First-principles data

Formula, Symmetry, Case, Theory, Remark, Result
intermetallic CrMnPt4Al2, P4/mmm, lattice fixed to that of CrMnRh4Al2, DFT (PBEsol), -, density of states within about 0.2 eV of the Fermi energy 0.648 states/eV per atom; electron spin polarization in an energy window around E_F 8.00 %; maximum site-projected spin moment 3.531 Bohr magnetons; M_orb for the most magnetic atomic species 0.022 Bohr magnetons
C1 Pb1 Si8, R3m, -, GFN1-xTB (tight binding), -, density of states within about 0.2 eV of the Fermi energy 0.273 states/eV per atom
Ta8Ru, I4/mmm, "+3% biaxial strain in the (100) plane, other dimensions held", DFT (PBEsol), -, density of states within about 0.2 eV of the Fermi energy 1.032 states/eV per atom; strain energy E_s 44.57 meV atom⁻¹; mean in-plane stress (negative in compression) 13.04 GPa
Ba3TaS6, C2/m, -, DFT-LDA, -, density of states within about 0.2 eV of the Fermi energy 0.832 states/eV per atom
calcium lanthanum copper silicide CaLaCu2Si4, Amm2, -, HSE06 hybrid DFT, -, density of states within about 0.2 eV of the Fermi energy 0.259 states/eV per atom
intermetallic PtCu6Ga, P-6m2, -, DFT (PBEsol), doubtful, density of states within about 0.2 eV of the Fermi energy 0.333 states/eV per atom
intermetallic Ag8Li, P-3m1, -, SG4, -, density of states within about 0.2 eV of the Fermi energy 0.270 states/eV per atom
intermetallic VFeCoPd, Pmmm, -, DFT (PBEsol), doubtful, density of states within about 0.2 eV of the Fermi energy 0.507 states/eV per atom; ⟨v_F⟩ 3.256 10⁵ m/s; electron spin polarization in an energy window around E_F -79.47 %; Voigt–Reuss–Hill shear modulus 127.7 GPa; Hill-averaged Young's modulus 319.9 GPa; maximum site-projected spin moment 2.147 Bohr magnetons